DFT results

| crystal | symmetry | case | method | result |
|---|---|---|---|---|
| Ta4IrCu3 | Pmmm | - | rev-vdW-DF2 | electronic DOS in a window of about ±0.2 eV centered on the Fermi energy 0.756 states/eV per atom |
| Ga6P3AsSb2 | P3m1, no. 156 | - | PET-MAD-S 1.6 (machine-learned potential) | elastic tensor component C44 36.68 GPa; Poisson's ratio νH in the Hill approximation 0.240; Vickers hardness (empirical model) 6.089 GPa; polycrystalline P-wave velocity 4.901 km s⁻¹; transverse sound velocity vt of the polycrystalline aggregate 2.866 km s⁻¹; Debye characteristic temperature from elastic data 330.9 K |
| Hf6InBi | Pm-3 | - | PET-MAD-S 1.6 (machine-learned potential) | lowest zone-center optical phonon frequency (negative if imaginary) 58.03 cm⁻¹ |
| IrLaSbO6 | P312, no. 149 | -4.5% biaxial strain in the (0001) plane | DFT (LDA) | magnetic moment 0.09 μB/atom |
| Ca2SnSe4 | Cmmm | - | DFT-PBEsol | directional harmonic mean hole mass ⟨1/mh*⟩⁻¹ 0.322 mₑ; G_Hill 22.80 GPa; Young's modulus (Voigt–Reuss–Hill average) 56.67 GPa; median optical transition energy E_med 4.719 eV; Poisson's ratio νH in the Hill approximation 0.243 |
| SnNiCu2O4 | P2/m, no. 10 | spins 90° spiral | DFT-PBEsol | average nearest-neighbor distance 1.881 Å |
| Hg2TeS | P1 | +3.6% uniaxial strain along [100] | hybrid DFT (HSE06) | theoretical Eg (direct) 1.468 eV |
| Se2S | C2, no. 5 | - | r2SCAN+D3(BJ) | bulk modulus K 18 GPa |